{"formula": "GeSi2O6", "sg": "C2, No. 5", "case": "under uniaxial strain of +1% in the [100] direction", "xc": "LDA", "theoretical band gap [eV]": 4.38}
{"formula": "MnP3O9", "sg": "Cc", "xc": "r²SCAN", "largest spin moment on one atom [μB]": 3.770}
{"formula": "CuCo", "sg": "P-6m2, No. 187", "xc": "SevenNet-l3i5 (machine-learned potential)", "elastic constant C44 [GPa]": 53.61, "Poisson's ratio (Hill average)": 0.347, "longitudinal speed of sound in a polycrystal [km/s]": 5.697, "transverse speed of sound in a polycrystal [km/s]": 2.755, "elastic Debye temperature [K]": 409.2}
{"formula": "Si2CGe", "sg": "P-4m2, No. 115", "xc": "PBE+D3", "remark": "doubtful: it includes the strain energy of another functional's geometry", "energy of formation [eV per atom]": 0.30}
{"formula": "AlZr5SiC3", "sg": "R3m, No. 160", "xc": "vdW-DF-C09", "density of states within about 0.2 eV of the Fermi level [states/eV per atom]": 0.326}
{"formula": "greenockite (cadmium sulphide)", "case": "(0001)-plane biaxial strain: -1%", "observed": "unstrained CdS (P63mc): band gap = 2.4 eV (bulk)", "xc": "LDA", "theoretical band gap [eV]": 0.91}
{"formula": "NbTaAl2S8", "sg": "C2, No. 5", "case": "(001)-plane biaxial strain: -1.5%", "xc": "RPBE", "mean electron mass [electron masses]": 0.77}
{"formula": "Sc2GaN3", "sg": "P-3m1", "case": "-2.25% biaxial strain in the (0001) plane", "xc": "HSE", "theoretical band gap [eV]": 1.85}
{"formula": "rutile SnO2", "sg": "P42/mnm", "case": "-0.8% biaxial strain in the (001) plane", "observed": "unstrained SnO2 (rutile, P42/mnm): band gap = 3.7 eV (0 K)", "xc": "r²SCAN", "theoretical band gap [eV]": 1.85}
{"formula": "AlGa3As4", "sg": "Cm, No. 8", "case": "(001)-plane biaxial strain: -1%", "xc": "MACE-MPA-0 (machine-learned potential)", "remark": "without LO-TO splitting", "top optical phonon [cm⁻¹]": 337}
{"formula": "SnSi11", "sg": "P3m1, No. 156", "xc": "GGA-PBE", "density of states within about 0.4 eV of the Fermi level [states/eV per atom]": 0.074}
{"formula": "PbAg3P7", "sg": "P21/m, No. 11", "xc": "HSE06@PBE", "theoretical smallest direct gap [eV]": 1.321}